Computed values

crystal  space group  case  functional  remark  result
MgNi2P2(100)  I4/mmm, #139  5.7 Å slab  DFT-LDA  -  E_vac − E_F 4.70 eV
Sr2MgRhO6  I4/m, #87  -  r²SCAN  not the ground state  cell parameter a 5.531 Å; c lattice constant 7.948 Å
anorpiment (As2S3)  -  Zn_As center (site 1 of 4), on 1 of 16 sublattice sites  PBEsol+D3(BJ)  doubtful: it includes the strain energy of another functional's geometry  substitution energy E_sub 0.58 eV
Ba2TiFeO6  Fm-3m  V substituting for Ti, 1 in 4  GGA-PBEsol  doubtful  substitution energy E_sub 1.75 eV
PbAl2ZrO6  R3  neutral Zr-on-Pb antisite, 70-atom cell  r²SCAN  -  average outward relaxation of the first-neighbor shell around the defect -0.086 Å; greatest distance moved by any host atom 0.235 Å
Zn4Te3S  P-43m, #215  -  optB88-vdW  -  volume 27.3 Å³ per atom
PdNi2Si4  R-3m  -  N12  doubtful: it includes the strain energy of another functional's geometry  formation energy from the elements -0.51 eV/atom
Rb2Ba3Cu2Sb2S10  C2/m, #12  Sb_S^0 center (next to 1 Cu and 1 S), cell size N_atoms = 38  HSE  -  calculated E_LUMO − E_HOMO 0.813 eV; total magnetic moment per cell 1 μB; highest spin magnetic moment among all atomic sites 0.234 μB
V7Pt  I4/mmm  -  TASK  -  electronic density of states near the Fermi level (within about 0.2 eV) 0.666 states/eV per atom
CaY2O4  Cmcm  Sr substituting for Y, 1 in 8  r²SCAN  -  cell parameter a 3.332 Å; lattice parameter b 11.14 Å; c lattice constant 10.84 Å; average nearest-neighbor distance at the 6-coordinate dopant site 2.472 Å; relative variation of the volume per atom 1.918 %
Nb6VPd(100)  I4/mmm, #139  4.6 Å slab  MACE-MPA-0 (machine-learned potential)  -  surface energy γ 1.91 J/m²
SiBiTe3  -  Pb substituting for Bi in a sheet, 1 in 6  r2SCAN+rVV10  doubtful  total magnetic moment per cell 0.467 μB; highest spin magnetic moment among all atomic sites 0.030 μB